Simulation summary

## Al3SeTe2 (space group C2/m)
HISS results
calculated band gap: 0.0 eV

## BiCuSr (space group I41md)
GGA-PBEsol results
elastic constant C33: 110.4 GPa
elastic constant C44: 22.00 GPa
Poisson's ratio (Hill average): 0.279
longitudinal speed of sound in a polycrystal: 3.334 km/s
transverse speed of sound in a polycrystal: 1.847 km/s
elastic Debye temperature: 203.8 K